Calculated properties

When the gas-phase protolysis Ir(acac)(cod) + HI → Ir(cod)I + Hacac (Hacac: acetylacetone (enol), acac: acetylacetonate, cod: 1,5-cyclooctadiene) is calculated with transition-state theory with Eckart tunneling on ωB97M-V//ωB97X-D3(BJ) (remark: this method missed its lab check on rates), the decadic logarithm of the fraction of reactive collisions in the infinite-pressure limit at 100 °C is -7.6, the decadic logarithm of the fraction of reactive collisions in the infinite-pressure limit at 200 °C is -6.9, the decadic logarithm of the fraction of reactive collisions in the infinite-pressure limit at 300 °C is -6.4 and the decadic logarithm of the fraction of reactive collisions in the infinite-pressure limit at 400 °C is -6.1.